{"formula": "bromine-doped In2O3 (Ia-3) containing 4.8×10²⁰ cm⁻³ of substitutional Br_O (1.04% of that sublattice)", "case": "periodic array of neutral dopants, at the undoped r2SCAN lattice, no spin-orbit coupling", "xc": "r2SCAN", "remark": "the same calculation in HSE06 missed its lab check", "calculated energy gap change of the dopant-free host with an equal number of excess electrons in a homogeneous neutralizing background [eV]": -0.009, "absorption-edge blueshift for the pristine host with as many added electrons and a uniform compensating background [eV]": 0.846, "Drude effective mass of the pure host with as many conduction electrons on a homogeneous positive background [mₑ]": 0.329, "Drude plasma frequency of the pristine host with the same electron concentration and a uniform compensating background [eV]": 1.41}